Calculated properties

adsorbed Mo monomer on Rh(111) stretched biaxially by 1.5%; PBEsol; closest Rh separation at the energetically most favourable adsorption site: 2.28 Å; adatom height at the lowest-energy site, relative to the outermost atom of the clean surface: 1.57 Å; net Bader charge at the lowest-energy adsorption site: 0.71 e; abs(μ_spin) on the adatom (Hirshfeld, lowest site): 0.00 μ_B; energy in the hcp hollow less that in the fcc hollow: -0.220 eV